titanium vanadium carbide Ti<sub>2</sub>VC<sub>3</sub> (space group I4/mmm) by PET-MAD-S 1.6 (machine-learned potential) => lowest zone-center optical phonon frequency (negative if imaginary) 209.1 cm⁻¹